Compound  Symmetry  System  Method  Result
LaCu4Al8  C2/m  -  rev-vdW-DF2  near-Fermi-level density of states (DOS, window half-width ≈ 0.4 eV) 0.287 states/eV per atom
CeZn2Al2  I4/mmm  -  DFT-r2SCAN  calculated band gap 0.00 eV
V8Mo (101) surface  I4/mmm, No. 139  5.6 Å thick film  DFT-PBEsol  γ_surf 2.99 J m-2
ZrSn3S8  P-3m1, No. 164  P-on-S substitution (P_{S}) (site 4 of 4), 1/24 substitution  r2SCAN+rVV10  net μ_spin per cell 1 Bohr magnetons; largest local spin magnetic moment μ_spin 0.301 Bohr magnetons